TiMoSe2Te2 in P3m1, No. 156, +1.6% equibiaxial strain in (0001); r2SCAN+rVV10 (remark: doubtful: the average over energy may be far from the value at the Fermi level itself, and can even change the other way); density of states within about 0.2 eV of the Fermi energy: 0.276 states/eV per atom
Ti2ZnGa in P4/mmm, No. 123, +2.4% equibiaxial strain in (001); DFT-HSE06; density of states within about 0.2 eV of the Fermi energy: 0.476 states/eV per atom